{"compound": "ZrTi2Ga", "space_group": "Cmcm, no. 63", "system": "temperature: 1200", "method": "PET-OMat, by classical dynamics at 300 K", "coefficient of linear thermal expansion (CLTE) at 300 K from MD simulations using a universal machine-learning potential [×10⁻⁶ K⁻¹]": 9.4}
{"compound": "LaThN2", "space_group": "I41/amd", "system": "temperature: 2400", "method": "PET-MAD, by classical dynamics at 300 K", "coefficient of linear thermal expansion (CLTE) at 300 K from MD simulations using a universal machine-learning potential [×10⁻⁶ K⁻¹]": 10.2}
{"compound": "Ti3Nb2Ge3", "space_group": "P63/mcm", "system": "temperature: 1600", "method": "PET-MAD, by classical dynamics at 300 K", "coefficient of linear thermal expansion (CLTE) at 300 K from MD simulations using a universal machine-learning potential [×10⁻⁶ K⁻¹]": 8.8}